First-principles data

tetragonal Zr-Ti-Cu compound Zr$_{2}$TiCu (#123), (110) slab, film 6.5 angstroms in thickness / DFT (PBEsol) / surface energy: 1.8 J/m2
tetragonal Ti-W compound TiW$_{7}$ (#123), neutral O interstitial, 32-atom simulation cell / HSE06 hybrid DFT / density of states within about 0.4 eV of the Fermi level: 0.335 states/eV per atom